| compound | space group | case | method | remark | work function Φ [eV] |
|---|---|---|---|---|---|
| Mg2Rh(010) | Cmcm | 13.6-Å-thick slab | HISS | - | 3.65 |
| Pd6NiIn5 | Immm | (001) surface, 19.4 Å film | r2SCAN | - | 4.42 |
| SrMgLaIn | F-43m | (110) surface, 11.2 Å film | r2SCAN | - | 3.19 |
| Sc6Sn2Si(10-10) | P-62m | 13.3-Å-thick slab | r2SCAN+SOC | - | 3.63 |
| C49 hafnium digermanide(110) | - | 14.7-Å-thick slab | HLE17 | - | 3.92 |
| Ca2PdAl3(10-10) | P63/mmc | 9.7-Å-thick slab | PBEsol | - | 3.06 |
| Zr3C2(11-20) | R-3m | 8.3-Å-thick slab | PBEsol | - | 3.12 |
| CrMn2Si | P4/mmm | (110) surface, 5.9 Å film | PBEsol | doubtful | 4.87 |